{"compound": "SrSiVSbO8", "space_group": "No. 143", "method": "mBEEF", "mean atomic volume [Å³ per atom]": 13.6}
{"compound": "intermetallic Hf4Pd3Au", "space_group": "No. 6", "method": "DFT (r2SCAN)", "mean atomic volume [Å³ per atom]": 18.8}